DFT results

crystal, symmetry, system, theory, remark, result
Al5P4As, "I-4m2, tetragonal", -, GFN1-xTB (tight binding), -, bulk modulus B0 69 GPa
Au3Ni5Pd2B2, "F-43m, cubic", -, PBE, -, volume per atom 12.7 Å³/atom
HgNa4As2, "R-3m, rhombohedral", -, PBEsol, -, formation energy per atom -0.38 eV atom⁻¹
FeAuOTe, "Cmme, orthorhombic", under biaxial strain of -2.25% in the (001) plane, PBE, -, calculated band gap Eg 0.00 eV
Hf3P2S3, P-62m, +0.5% biaxial strain in the (0001) plane, MACE-MPA-0 (machine-learned potential), -, volume per atom 19.1 Å³/atom
GeO2, "Fddd, orthorhombic", -, PBEsol, -, electron band mass 0.40 m0
GaMo4Se8, "F-43m, cubic", under biaxial strain of -1.6% in the (001) plane, PBE, doubtful: the smearing may have much effect on the result, magnetic moment 0.08 Bohr magnetons per atom
AlRuLa2O6, "P4/mmm, tetragonal", at 2.5 GPa, PBEsol, -, volume per atom 11.3 Å³/atom